lithium lanthanum indium selenide (Li2LaInSe4) (I-42m) was studied in DFT-r2SCAN, where its volumetric mass density equals 5.01 g/cm3, its energy relative to the most stable decomposition products equals 61 meV per atom and its E_coh per atom equals 3.92 eV per atom.